DFT results

At the r2SCAN level, Sc₄In (I4/m, tetragonal) shows an energy of formation of -0.22 eV/atom. At the r2SCAN level, K₃Li₂PbF₉ (P3̄m1, trigonal) shows an energy of formation of -2.78 eV/atom. At the r²SCAN+rVV10 level, TlPb2InBr6 (R3) shows an energy of formation of -0.92 eV/atom. According to r2SCAN, CaLaPdCu (Amm2, orthorhombic) has an energy of formation of -0.47 eV/atom.